Simulation summary

According to LAK, C_N in an amorphous HfO2/amorphous SiO2 stack between TiN(001) electrodes with 1.7 excess O per nm² (in the electrode's outer plane at interface 1 (with the amorphous HfO2), at a site bonded to 5 Ti, 8.6×10¹³ per cm²) (remark: one site in one model; not checked against measurements) has a formation energy for an electron chemical potential equal to the electrode Fermi level, using graphite and gas-phase N2 molecules as references of 2.20 eV.
According to r2SCAN meta-GGA, F on O's site in a stack of monoclinic HfO2(010) between TiN(001) electrodes with 3.7 more O per nm² (4.7 Å from the electrode's outer plane at interface 1, in the monoclinic HfO2, at a site bonded to 3 Hf, 9.4×10¹³ per cm²) (remark: one site in one model; includes a wider rearrangement of the stack; not checked against measurements) has an E_f at the electrode's E_F (F2 and O2 molecule references) of -0.38 eV.